According to GGA-PBEsol, a (100)-oriented surface of BaAl4 (space group I4/mmm) (film thickness 11.3 Å) has a surface energy of 0.90 J/m2. According to MACE-MPA-0 (machine-learned potential), the (010) surface of HfZr2N3 (space group Pmmn) (6.9 Å film) has a surface energy of 1.43 J/m2. At the MACE-MPA-0 (machine-learned potential) level, the (100) surface of CoNiB2 (space group Pmn21) (4.5 Å film) shows a surface energy of 2.52 J/m2. According to PET-OMat-S (machine-learned potential), the (10-10) surface of TaSiC2 (space group P63mc) (11.1 Å film) has a surface energy of 1.52 J/m2. At the DFT-LDA level, a (11-20)-oriented surface of KTiPBr (space group R3m) (film thickness 5.7 Å) (remark: doubtful: it includes the strain energy of another functional's geometry) shows a surface energy of 0.41 J/m2. According to DFT-LDA, the (100) surface of In5P2As2Sb (space group I-4m2) (4.3 Å film) has a surface energy of 0.55 J/m2. According to GGA-PBE, a (11-20)-oriented surface of HfZrNbN3 (space group P3m1) (film thickness 9.6 Å) has a surface energy of 2.34 J/m2. At the GGA-PBEsol level, a (001)-oriented surface of orthorhombic SrZrO3 (space group Pnma) (film thickness 5.8 Å) shows a surface energy of 1.14 J/m2.